With DFT-LDA, we obtain for a neutral As vacancy (V_{As}) (site 5 of 6) in monoclinic Al3Ga2InAs6 in Pm, no. 6 (24-atom supercell, referenced to the pure elements) (remark: doubtful: it includes the strain energy of another functional's geometry) a formation energy of 2.68 eV.

With r2SCAN+rVV10, we obtain for a neutral Co vacancy (V_{Co}) in tetragonal dicobalt phosphide in I4/mmm, no. 139 (24-atom supercell at +1.5% (001) epitaxial strain) a density of states within about 0.4 eV of the Fermi level of 0.565 states/eV per atom.

Calculations on Zn at the Si position (Zn_{Si}) (site 4 of 4) in monoclinic Ir2TiHfSi4 in Pm, no. 6 (ε_biaxial = +2%, strain plane (001) in the ordered-cell basis, Zn doping level 12.5%) with DFT (PBEsol) yield a lattice constant a of 4.782 Å, a lattice constant b of 3.942 Å, a lattice constant c of 6.276 Å, a mean distance from the doped site to its 9 nearest neighbours of 2.636 Å and a change in volume per atom of 0.341 %.

With DFT (PBEsol), we obtain for Cl at the O position (Cl_{O}) in hexagonal lithium niobite in P63/mmc, no. 194 (1-in-16 replacement) a substitution energy of 5.44 eV.

Calculations on MnP-type palladium monosilicide (0 0 1) (d_slab = 15.2 Å) with DFT (PBEsol) yield a mean distance to the nearest neighbour of 2.423 Å, a distance between the film's outermost nuclei of 14.09 Å and a shortest distance between two atoms of 2.400 Å.

Calculations on Mn at the Bi position (Mn_{Bi}) in a sheet of BiSbSe3 (doped with 25% manganese) with DFT (PBEsol) yield a net spin moment of the cell of 4 μB and a largest spin moment on one atom of 3.581 μB.

With DFT (PBE), we obtain for delta-tungsten mononitride a density of states within about 0.4 eV of the Fermi level of 0.505 states/eV per atom.

Calculations on a neutral K vacancy in KH2OBr3 in Pc (28-atom cell) with DFT (PBEsol) yield a net spin moment of the cell of 1 μB and a largest spin moment on one atom of 0.126 μB.